When Ti2Zr2C3N in #166 is calculated with PET-OMAD-S (machine-learned potential), the lowest Γ-point phonon frequency excluding acoustic modes (imaginary reported as negative) is 144.4 cm^-1.